CuAgF5 (C2/c, no. 15)
functional: r²SCAN
largest atomic moment: 1.06 μB
magnetisation: 0.00 T